| Compound | System | Functional | Remark | Ru-C distance in the transition state (breaking bond) [Å] | Net Bader charge on the adsorbate in the transition state [e] | Zero-point correction to the forward barrier [eV] |
|---|---|---|---|---|---|---|
| reaction Ru(cymene)* → Ru* + cymene* on Ru(0001) | cymene: p-cymene | rev-vdW-DF2 | the saddle has no imaginary mode on a rigid slab | 2.41 | -0.40 | -0.16 |